{"formula": "amorphous GaF3", "case": "ligand transfer F* + TiCl4 → Cl* + TiFCl3, which hands Cl to a top Ga atom (originally bonded to 5 F), 1.39 nm² cell", "xc": "ωB97M-V//r2SCAN+rVV10", "remark": "r2SCAN+rVV10 missed its lab check on barriers; a higher saddle may lie on the way; a ligand has nearly transferred in the adsorbed state; a lower path may exist; one site of one small amorphous model; the barrier may be largely the molecule's release from another site; the saddle may be that of another motion", "E_a from the adsorbed state [eV]": 0.26}
{"formula": "amorphous SiO2 with an areal OH density of 4.1 groups/nm²", "case": "reaction O-H* + O-GeCl3* → (O)2GeCl2* + HCl (later ligand exchange; following O-H* + GeCl4 → O-GeCl3* + HCl; the grafted Ge is bonded to one O of the surface), 1.45 nm² surface cell", "xc": "RPBE//r2SCAN+rVV10", "remark": "r2SCAN+rVV10 missed its lab check on barriers; a higher saddle may lie on the way; one patch of a glass that a learned potential made", "ΔE‡ [eV]": 0.99, "reverse barrier height with respect to the products in their adsorbed state [eV]": 0.74}
{"formula": "bare Ge(001)-2×1 surface", "case": "reaction SiCl4(g) → SiCl3* + Cl* (dissociative adsorption; the two halves go to neighbouring atoms of two dimers in one row) at whichever two nearby dimer atoms give the lowest path (bare Ge and bare Ge), 2.56 nm² surface cell", "xc": "r2SCAN+rVV10", "remark": "this method missed its lab check on barriers; a lower path may exist", "E_a from the adsorbed state [eV]": 0.41, "E_TS relative to separated reactants [eV]": -0.02, "reverse barrier [eV]": 1.52, "overall activation energy, largest rise from any state to a later one [eV]": 0.41}
{"formula": "(100) surface of LiF", "case": "ligand transfer F* + SiH4 → H* + SiH3F, which hands H to a top Li atom (originally bonded to 5 F), 1.18 nm² surface cell", "xc": "ωB97M-V//r2SCAN+rVV10", "remark": "r2SCAN+rVV10 missed its lab check on barriers; no saddle was found; the product has a lower form", "E_a from the adsorbed state [eV]": 3.62, "largest cumulative energy rise from any state to a later one on the reaction and desorption pathway [eV]": 3.62}
{"formula": "fluorinated monoclinic ZrO2(-111) surface at a F coverage of 18.0 nm⁻²", "case": "ligand transfer F* + SiBr4 → Br* + SiFBr3, which hands Br to a top Zr atom (originally bonded to 5 F and 3 O), 1.33 nm² surface cell", "xc": "r2SCAN+rVV10", "remark": "this method missed its lab check on barriers; no saddle was found; the product has a lower form; the starting site has a lower form; the surface is metastable, as it has a lower form", "E_a from the adsorbed state [eV]": 1.14, "largest cumulative energy rise from any state to a later one on the reaction and desorption pathway [eV]": 1.14}
{"formula": "amorphous-phase GeSe", "case": "reaction Ge-Ge + H2O → Ge-OH + H-Ge of one molecule with one Ge-Ge bond, bond with the minimum transition-state energy among those sampled", "xc": "r2SCAN+rVV10", "remark": "barely checked against measurements; a learned potential made the glass; probably about 0.2 eV too low, to judge by coupled cluster on molecules", "transition-state energy above the molecule's lowest state beside the bond [eV]": 0.48}
{"formula": "β-Si3N4(0001) with 6.0 NH2 and 6.0 NH per nm²", "case": "reaction N-AlCl2* + NH3 + NH3 → N-AlCl(NH2)* + NH3·HCl (co-reactant's ligand exchange; following N-H* + AlCl3 → N-AlCl2* + HCl; the grafted Al is bonded to one N and two NH2 of the surface), 1.50 nm² cell", "xc": "HSE06-D3(BJ)//r2SCAN+rVV10", "remark": "r2SCAN+rVV10 missed its lab check on barriers; other bonds change too; the saddle covers only part of the step", "activation barrier relative to an intermediate [eV]": 0.62, "E_TS relative to separated reactants [eV]": -0.42, "backward barrier from an intermediate [eV]": 0.71}
{"formula": "Si(111) with one H bonded to every outermost Si atom", "case": "etch step Cl2(g) → Cl (on a further Si) + Cl (on a further Si), with the surface's Si-Si and Si-Si parted, and Si-H formed (the first reaction of Cl2 near the Si-Si back bond of (*Si)SiCl3; once the site has reacted with 2 HCl), 1.15 nm² surface cell", "xc": "RPBE//r2SCAN+rVV10", "remark": "r2SCAN+rVV10 missed its lab check on barriers; another bond may react more easily", "E_a from the adsorbed state [eV]": 0.95, "transition state energy with respect to the separated reactants [eV]": 1.10, "reverse barrier [eV]": 1.12, "overall energy barrier (largest energy rise from any state to any later state) [eV]": 1.10}
{"formula": "amorphous GeO2", "case": "reaction Ge-O + NH3 → Ge-NH2 + H-O of one molecule with one Ge-O bond, at one 1.76 Å bond picked as typical, with the attacked Ge bonded to O at 1.76, O at 1.76, O at 1.76 and O at 1.77 Å, and the leaving O to 2 Ge at an angle of 126° to the bond", "xc": "PBE0-D3(BJ) on r2SCAN+rVV10 geometries", "remark": "barely checked against measurements; a learned potential made the glass; other bonds change too; probably about 0.2 eV too low, to judge by coupled cluster on molecules; the highest of 2 saddles; includes the molecule's move from another atom, where it may react more easily; a higher saddle may lie on the way", "transition-state energy above the molecule's lowest state beside the bond [eV]": 2.05}
{"formula": "bare GaN(10-10) surface", "case": "reaction NH3(g) → NH2* + H* (dissociative adsorption; NH2 goes to the B atom and H to the N atom) at two bonded surface atoms (bare B and bare N), 1.32 nm² surface cell", "xc": "rev-vdW-DF2//r2SCAN+rVV10", "remark": "r2SCAN+rVV10 missed its lab check on barriers; a higher saddle may lie on the way; the adsorbed state is at another site", "E_a from the adsorbed state [eV]": 1.66}
{"formula": "fluorinated wurtzite ZnO(10-10), with 11.9 F per nm²", "case": "ligand transfer F* + TaCl5 → Cl* + TaFCl4, which hands Cl to a top Zn atom (originally bonded to 4 F and 1 O), 1.34 nm² cell", "xc": "HSE06-D3(BJ)//r2SCAN+rVV10", "remark": "r2SCAN+rVV10 missed its lab check on barriers; a higher saddle may lie on the way; a lower path may exist; the surface is metastable, as it has a lower form", "E_a from the adsorbed state [eV]": 0.23, "transition state energy with respect to the separated reactants [eV]": -1.52, "energy barrier of the back reaction from the adsorbed products [eV]": 0.49}
{"formula": "(2×1)-reconstructed Si(001) slab with the remaining surface sites capped by H atoms", "case": "reaction F* + H* → HF(g) (recombinative desorption) at facing atoms of two dimer rows (Ge-F and Ge-H), 2.36 nm² supercell", "xc": "HSE06-D3(BJ)//r2SCAN+rVV10 with a ωB97M-V cluster correction", "remark": "r2SCAN+rVV10 missed its lab check on barriers; a state with two lone dangling bonds may have a lower, spin-polarized form", "reaction barrier [eV]": 2.36, "back-reaction barrier from the surface-bound products [eV]": 0.34}
{"formula": "bare NiAl(110)", "case": "etch step CH3Cl(g) → CH3 (on 1 Al) + Cl (on 1 Al and 2 Ni) (CH3Cl breaking its C-Cl bond), 0.92 nm² cell", "xc": "r2SCAN+rVV10", "remark": "not checked against measurements", "E_a from the adsorbed state [eV]": 0.78, "transition state energy with respect to the separated reactants [eV]": 0.43, "reverse barrier [eV]": 1.66, "overall energy barrier (largest energy rise from any state to any later state) [eV]": 0.78}
{"formula": "pristine α-Al2O3(1-102)", "case": "etch step CF3I(g) → CF3 (on 1 Al and 1 O) + I (on 2 Al) (CF3I breaking its C-I bond), 1.22 nm² surface cell", "xc": "RPBE//r2SCAN+rVV10", "remark": "not checked against measurements", "E_a (from the adsorbed state) [eV]": 1.91, "TS energy relative to isolated reactants [eV]": 2.11, "reverse barrier [eV]": 2.85, "overall activation energy (maximum energy increase from any state to any subsequent state) [eV]": 2.11}
{"formula": "(10-10) face of AlN with all outermost Al singly NH2-terminated and all outermost N singly H-terminated", "case": "reaction N-AlEt2* + NH2 → N-AlEt(CH2CH2)* + NH3 (hydrogen abstraction by a radical; following N-H* + AlEt3 → N-AlEt2* + C2H6; the grafted Al is bonded to one N and one NH2 of the surface), 0.93 nm² supercell", "xc": "RPBE//r2SCAN+rVV10", "remark": "not checked against measurements", "activation energy E_a measured from the adsorbed state [eV]": 0.02, "TS energy relative to isolated reactants [eV]": 0.05, "back-reaction barrier from the surface-bound products [eV]": 0.75, "overall barrier E_b (biggest climb from any state to a downstream state, up to and including desorption) [eV]": 0.05}
{"formula": "MgCl2(10-14)", "case": "ligand transfer Cl* + CF3COOH → CF3COO* + HCl, which hands CF3COO to a top Mg atom (originally bonded to 5 Cl), 1.56 nm² cell", "xc": "rev-vdW-DF2//r2SCAN+rVV10", "remark": "r2SCAN+rVV10 missed its lab check on barriers; a lower path may exist", "E_a from the adsorbed state [eV]": 0.61, "transition state energy with respect to the separated reactants [eV]": -0.31, "energy barrier of the back reaction from the adsorbed products [eV]": 0.08, "largest cumulative energy rise from any state to a later one on the reaction and desorption pathway [eV]": 0.85}